Calculated properties

| compound | system | method | remark | result |
|---|---|---|---|---|
| bare Co(0001) | F atom (in F4S; bonded to S; F-S 1.62 Å) of reacted SF6 (split into F4S (on Co) and 2 × F (on Co)), coverage 1.19 per nm² | PBEsol ΔSCF on r2SCAN+rVV10 geometries | not checked against measurements; other products may be lower | ΔEB(F 1s) relative to S-bonded F in SF6 gas with the surface's pre-adsorption work function added -3.23 eV |
| cassiterite (SnO2) | Ga_Sn–F_O pair, charge 0, atom: F with 2 Sn at 2.14 to 2.16 Å, 1 Ga at 2.29 Å and 1 O at 2.59 Å, part of the defect | PBEsol ΔSCF on r2SCAN geometries | such values missed their lab check, which had only other elements | F 1s BE shift referenced to the fluorine-on-oxygen defect with charge +1 -0.77 eV |
| Si(100)-2×1 surface saturated with H–Si–Si–OH dimers, all oriented the same way within a row | F atom (bonded to Si of the surface; accepting an H bond from O) of reacted NF3 (split into N (on Si) and 3 × F (on Si)), θ = 0.85 nm⁻² | r2SCAN ΔSCF on r2SCAN+rVV10 geometries | not checked against measurements; other products may be lower | F 1s binding energy minus that of F bonded to N in gaseous NF3 -5.37 eV; initial-state component of the F 1s binding energy shift with respect to F bound to N in gaseous NF3 -3.82 eV; electronic relaxation part of the fluorine 1s XPS shift, referenced to F attached to N in NF3 vapour -1.55 eV |
| bare monoclinic ZrO2(-111) | F atom (bonded to Zr of the surface; one of 2 alike) of reacted NF3 (split into NO (with O from the slab, with no bond to the surface) and 3 × F (on Zr)), coverage 0.75 per nm² | PBEsol ΔSCF on r2SCAN+rVV10 geometries | not checked against measurements; other products may be lower | F 1s binding energy minus that of F bonded to N in gaseous NF3 -5.40 eV |